DFT results

Compound	Space group	System	Method	Remark	Result
monoclinic LaTcO5	No. 9	-	r2SCAN with independent particles and HSE06's gap	-	spread in the absorption edge across light polarizations 0.98 eV; ε∞ (IPA) 5.42; theoretical maximum solar cell efficiency for a film 500 nm thick 6.9 %; optical absorption coefficient α at 589 nm 0.00 per μm
cubic ReO3	-	(100)-oriented surface	DFT-r2SCAN	-	surface energy γ 0.9 J/m²
orthorhombic CuZn2GaS4	No. 17	-	DFT-r2SCAN	-	formation energy from the elements -0.8 eV atom⁻¹
rhombohedral SrSbO3	No. 148	gap: G0W0	the Bethe-Salpeter equation (on r2SCAN's bands)	-	BSE binding energy of the lowest singlet exciton 0.281 eV; offset of the lowest optically bright exciton above S1 0.000 meV; splitting between the lowest singlet and the first non-dark singlet 0.000 meV; total oscillator strength per unit volume of the lowest-energy bright exciton 3.56 per nm³; oscillator strength f of the lowest-energy bright exciton, maximized over light polarization 5.3 per nm³; energy of the lowest singlet exciton relative to the lowest triplet 251.9 meV
orthorhombic CdTa2O6	No. 62	-	DFT-r2SCAN	-	K0 136 GPa
Al2Si5C5N2	R3m	temperature: 300, grain: 20	DFT-r2SCAN	-	largest eigenvalue of κ_lat (r2SCAN, phonon BTE, T = 300 K) 274.90 W m-1 K-1; r2SCAN-BTE orientationally averaged lattice thermal conductivity at 300 K in the isotopically pure limit 262.02 W m-1 K-1; Γ_4ph/Γ_total of heat-carrying phonons at 300 K (r2SCAN, BTE) 1.4 %; phonon MFP at 50% of cumulative κL at 300 K from the Boltzmann transport equation with r2SCAN 220.9 nm; κph,a (300 K, r2SCAN BTE) 274.90 W m-1 K-1; lattice thermal conductivity along the b axis at 300 K (BTE, r2SCAN) 274.90 W m-1 K-1
tetragonal Ba3Si4C2	No. 140	-	DFT-HSE06	-	theoretical bandgap 0.8 eV
monoclinic Nb2V2C3	No. 12	-	DFT-r2SCAN	-	crystal density 6.73 g/cm3; decomposition energy (negative if stable) 6 meV per atom; cohesive energy per atom 7.09 eV atom⁻¹; DOS(EF) 0.50 per eV per atom
CuIn5S8	F-43m	temperature: 300	DFT-HSE06	-	lattice thermal conductivity along the c axis at 300 K (BTE, HSE06) 2.81 W m-1 K-1
orthorhombic ZrSnO4	No. 65	-	DFT-r2SCAN	-	shear modulus μ 98 GPa; Young's modulus (Y) 254 GPa
B3 BeS	-	-	DFT-r2SCAN	-	shear modulus μ 70 GPa; Young's modulus (Y) 169 GPa
trigonal Mg8AlO	No. 164	-	DFT-r2SCAN	-	V/N 19 Å3/atom
(BF3)3(OF2)2	C2	-	r2SCAN+rVV10	-	total magnetic moment per atom 0.0 μB per atom
cubic LuPb3	No. 221	(111)-oriented surface	DFT-r2SCAN	-	work function Φ 3.8 eV
orthorhombic LiZnAlP2	No. 24	-	r2SCANh	without LO-TO splitting	top zone-centre optical mode 482 cm^-1
Ge2Si	P43212	wavelength: 589	HSE06 with independent particles	-	electronic dielectric constant ε∞ (HSE06, IPA) 18.88
trigonal MoSiSe2S2	No. 156	-	rev-vdW-DF2	-	theoretical bandgap 0.2 eV
tetragonal NaLi2Ti4O8	No. 115	wavelength: 555, thickness: 200	DFT-r2SCAN	-	minimum plasma frequency over polarization directions 0.33 eV; intermediate-to-maximum principal plasma frequency ratio 0.29; width of the transparency window above the lowest plasmon 2.12 eV; reflectivity R(λ = 555 nm) 8 %; quasi-static Q_LSPR (−ε1/ε2) at 555 nm 0.00; CIELAB L* 44
rutile SnO2	-	-	DD-RSH-CAM with spin-orbit coupling	-	theoretical lowest direct band-to-band transition energy minus band gap in DD-RSH-CAM 0.00 eV
cubic Ca2Al3O6	No. 217	gap: HSE06, wavelength: 589, thickness: 500	DFT-r2SCAN	-	theoretical EP at the smallest direct gap 1.87 eV
triclinic Pb3Ti4SnW4O24	No. 1	-	DFT-r2SCAN	-	formation energy from the elements -2.5 eV atom⁻¹
orthorhombic Ho2Te3	No. 70	-	r2SCAN+rVV10 with independent particles and HSE06's gap, where absorption reaches 1 per μm	0.95 eV above the gap	photon energy at which the absorption coefficient reaches 1 μm⁻¹ 2.02 eV
monoclinic Ti7O8N3	No. 12	-	DFT-PBEsol	-	formation energy from the elements -2.7 eV atom⁻¹
hexagonal Zn(NO2)F3	No. 176	-	HSE06+D3	-	V/N 13 Å3/atom